Computed values

At the transition-state theory on r2SCAN+rVV10 level, the reaction Ge-Ge + NH3 → Ge-NH2 + H-Ge of one molecule with one Ge-Ge bond in GeSe (amorphous) (single bond picked as typical, 2.6 Å, attacked Ge with Se/Ge neighbour counts 3/1, leaving Ge with Se/Ge counts 2/1, angles 94° and 103° to the bond) (remark: not checked against measurements; a learned potential made the glass; other bonds change too; may be several orders of magnitude too high; the attacked bond doesn't fully break; no tunnelling or back reaction) shows a base-10 logarithm of the per-bond reaction rate in s⁻¹ under equilibrium with the gas phase (p = 1 bar, T = 25 °C) of -32.2.

According to transition-state theory on r2SCAN+rVV10, the reaction Si-O + NH3 → Si-NH2 + H-O of one molecule with one Si-O bond in La2Si2O7 (amorphous) (one 1.64 Å bond screened for low product energy, nearest neighbours 4 O for the attacked Si and 1 Si plus 2 La for the leaving O, whose remaining bonds lie 86° and 165° from this one) (remark: not checked against measurements; a learned potential made the glass; other bonds change too; the search is unsure in glasses with a metal; rough, as the saddle's unstable mode wasn't resolved; no tunnelling or back reaction) has a base-10 logarithm of the per-bond reaction rate in s⁻¹ under equilibrium with the gas phase (p = 1 bar, T = 400 °C) of -9.3 and a base-10 logarithm of the per-bond reaction rate in s⁻¹ under equilibrium with the gas phase (p = 1 bar, T = 900 °C) of -3.4.